First-principles data

Within r²SCAN, tetragonal Co2MnSi (cobalt manganese silicide) (space group P4/mmm) is found to have a real part of the dielectric function at 633 nm of 12 and an Im(ε) at 633 nm of 15.
LaPdAl (space group Pbcm) was studied in r²SCAN, where its real part of the dielectric function at 633 nm equals -6.0 and its Im(ε) at 633 nm equals 18.
Ag5Sb (space group C2/m) was studied in r²SCAN, where its real part of the dielectric function at 633 nm equals -10 and its Im(ε) at 633 nm equals 20.
Within r²SCAN, orthorhombic Y2Pd3Pt3 intermetallic (space group Pmmm) is found to have a real part of the dielectric function at 633 nm of 17 and an Im(ε) at 633 nm of 20.
Within r2SCAN+rVV10, tetragonal Sr2Pd4SnBi3 intermetallic (space group P-4m2) is found to have a real part of the dielectric function at 633 nm of -7.2 and an Im(ε) at 633 nm of 7.6.
Within r²SCAN, In2Al (space group C2/c) is found to have a real part of the dielectric function at 633 nm of -44 and an Im(ε) at 633 nm of 20.
Within r²SCAN, MgZr3Co4 (space group R-3m) is found to have a real part of the dielectric function at 633 nm of 8.9 and an Im(ε) at 633 nm of 21.
Within r²SCAN, monoclinic Pd2Au6Bi intermetallic (space group C2/m) is found to have a real part of the dielectric function at 633 nm of -8.7 and an Im(ε) at 633 nm of 16.